Calculated properties

Crystal & Space group & Method & Magnetic moment per atom [μB per atom] \\
\hline
tetragonal Al$_4$MoWLi$_2$ & No. 123 & r2SCAN & 0.0 \\
tetragonal AgSrTe$_2$ & No. 129 & r2SCAN & 0.0 \\